{"compound": "Ta2SrN4", "space_group": "Cmcm", "method": "HSE06 + spin-orbit coupling", "600 K conductivity-to-relaxation-time ratio (undoped) [×10¹⁸ per Ω m s]": 9.7e-05, "900 K conductivity-to-relaxation-time ratio (undoped) [×10¹⁸ per Ω m s]": 0.0080}